Calculated properties

amorphous Ta$_2$O$_5$ with 4.7×10¹⁴ OH/cm², bis(ethylcyclopentadienyl)ruthenium adsorbed on a full inhibitor layer of bis(dimethylamino)dimethylsilane (bound by SiMe2(NMe2)2 + H* → SiC4H12N* + C2H7N; 3.1 per nm²), less one molecule per cell,, 1.27 nm² slab cell, gas phase at 10 Pa
functional: transition-state theory on optB88-vdW//r2SCAN+rVV10
remark: not checked against measurements; one patch of a glass that a learned potential made; the slab has a lower form; with estimated vibrations
log₁₀ of the equilibrium fractional surface coverage of the undissociated molecule at 250 °C, reactions excluded: -5.8